{"formula": "MgHgTe2", "sg": "R3m", "xc": "r²SCAN", "phonon thermal conductivity κph in the direction where it is highest, from the Boltzmann equation with r2SCAN at room temperature [W m⁻¹ K⁻¹]": 2.04, "lattice thermal conductivity enhancement on isotopic purification at room temperature (r2SCAN) [%]": 0.96}
{"formula": "Ti5Al3C", "sg": "P6_3/mcm, #193", "xc": "GGA-PBEsol", "calculated density [g/cm^3]": 4.12, "formation energy ΔEcp relative to the most competing phases [meV/atom]": 80, "density of states at the Fermi level [per eV per atom]": 0.81}
{"formula": "alpha-KNO3", "sg": "Pnma, #62", "case": "temperature: 300, bands: hse06, carriers: holes, doping: 19", "xc": "strained cells' levels (r2SCAN, without spin-orbit coupling)", "hole deformation potential Ξh [eV]": 0.9}
{"formula": "Mg3ZnGa3", "sg": "C2/m", "case": "(001) surface", "xc": "GGA-PBEsol", "WF [eV]": 4.00}